Task: estimate the B3LYP-D4/C-PCM result for the second transition state in the aqueous cleavage of the Si-O bond of SiH-O at a corner of the cage Si4O6, whose other corners bear H (a cluster model of hydrogen silsesquioxane) by acid hydrolysis with H3O⁺ (3 further explicit waters, etchant at 1 mol/L, associative path; at this point: Si-O breaks and 2 H transfers).
Answer: Si-O distance (bond to the leaving group) 1.943 Å and magnitude of the imaginary frequency 562 cm-1

Q: What does B3LYP-D4/C-PCM give for the third intermediate in the aqueous cleavage of the Si-O bond of Si(OSiH3)2(NH2)-OSiH3 (a cluster model of silicon oxynitride) by H3PO4 (3 further explicit waters, etchant at 1 mol/L, associative path; at this point: adduct)?
A: The Si-O distance (bond to the leaving group) is 1.709 Å.

Task: estimate the B3LYP-D4/C-PCM result for the first activated complex in the rupture of the Si–O linkage of Si(OH)2F-OSiH3 (cluster representing SiO2) by H2O with the participation of HF in the aqueous phase (3 further explicit waters, etchant at 1 mol/L, associative path; at this point: Si-O forms and H transfer).
Answer: Si-O distance (bond to the leaving group) 1.651 Å, magnitude of the imaginary frequency 546 cm-1, Si-O distance (forming bond) 1.948 Å and angle between the forming bond and the bond to the leaving group 84 degrees

Q: What does B3LYP-D4/C-PCM give for the first intermediate in the aqueous cleavage of the Si-O bond of Si(CH2SiH3)(OH)2-OSiH3 (a cluster model of a low-k film or a silane's monolayer) by HF with H3O⁺ (3 further explicit waters, etchant at 1 mol/L, its parts already together, associative path; at this point: adduct)?
A: The Si-O distance (bond to the leaving group) is 1.650 Å, the Si-F distance (new bond) is 1.693 Å and the angle between the new bond and the bond to the leaving group is 94 degrees.

Task: estimate the B3LYP-D4/C-PCM result for the intermediate in the aqueous cleavage of the Si-O bond of Si(CH2NH2)(OH)2-OSiH3 (a cluster model of a low-k film or a silane's monolayer) by acid hydrolysis with H3O⁺ (3 further explicit waters, etchant at 1 mol/L, associative path; at this point: adduct).
Answer: Si-O distance (bond to the leaving group) 1.777 Å

Task: estimate the B3LYP-D4/C-PCM result for the third transition state in the aqueous cleavage of the Si-O bond of SiF2-O in the ring SiF2O(SiH2O)2 (a cluster model of strained SiO2) by acid hydrolysis with H3O⁺ (3 further explicit waters, etchant at 1 mol/L, associative path; at this point: Si-O breaks and H transfer).
Answer: Si-O distance (bond to the leaving group) 2.161 Å and magnitude of the imaginary frequency 106 cm-1

Task: estimate the ωB97X-D3(BJ) result for the gas-phase protolysis SiH3N(CH3)2 + CH3OH → SiH3OCH3 + HN(CH3)2.
Answer: Si-O distance (new bond in the first product) 1.65 Å, Si-O Mayer bond order (new bond in the first product) 1.13, Hirshfeld charge on the Si in the first product 0.38 e, H-N distance (new bond in the second product) 1.01 Å and H-N Mayer bond order (new bond in the second product) 0.98

Q: What does B3LYP-D4/C-PCM give for the first intermediate in the aqueous cleavage of the Si-O bond of SiF3-OSi(NH2)3 (a cluster model of silicon oxynitride) by HF with H3O⁺ (3 further explicit waters, etchant at 1 mol/L, its parts already together, associative path; at this point: adduct)?
A: The Si-O distance (bond to the leaving group) is 1.669 Å.

Task: estimate the B3LYP-D4/C-PCM result for the first intermediate in the aqueous cleavage of the Si-O bond of Si(OSiH3)2(NH2)-OSiH3 (a cluster model of silicon oxynitride) by acid hydrolysis with H3O⁺ (3 further explicit waters, etchant at 1 mol/L, associative path; at this point: adduct).
Answer: Si-O distance (bond to the leaving group) 1.637 Å

Q: What does B3LYP-D4/C-PCM give for the fourth intermediate in the aqueous cleavage of the Si-O bond of Si(OSiH3)2F-OSiH3 (a cluster model of SiO2) by NH3 (3 further explicit waters, etchant at 1 mol/L, associative path; at this point: adduct)?
A: The Si-O distance (bond to the leaving group) is 1.965 Å, the Si-N distance (new bond) is 1.962 Å and the angle between the new bond and the bond to the leaving group is 85 degrees.

Q: What does B3LYP-D4/C-PCM give for the first transition state (TS1) for aqueous Si-O scission in the SiO2 model cluster Si(OSiH3)(OH)2-OSiH3 by HF in the presence of H3O⁺ (3 further explicit waters, etchant at 1 mol/L, its parts already together, associative path; at this point: Si-F forms and 3 H transfers)?
A: The Si-O distance (bond to the leaving group) is 1.624 Å, the magnitude of the imaginary frequency is 189 cm-1, the Si-F distance (forming bond) is 2.197 Å and the angle between the forming bond and the bond to the leaving group is 83 degrees.

Q: What does B3LYP-D4/C-PCM give for the second intermediate in the aqueous cleavage of the Si-O bond of Si(OH)2-O in the ring Si(OH)2O(SiH2O) (a cluster model of strained SiO2) by water (3 further explicit waters, in pure water, associative path; at this point: adduct)?
A: The Si-O distance (bond to the leaving group) is 1.865 Å.